DFT results

NiAl (CsCl prototype), Σ5 (310)[001] symmetric tilt GB, Zn on Al site, X_Al substitutional at the GB, distance to GB plane 1.3 Å, one X atom per 0.78 nm² by r2SCAN (remark: not checked against measurements) → segregation energy E_seg (zero: solute substituting in bulk NiAl, negative: bound) -0.33 eV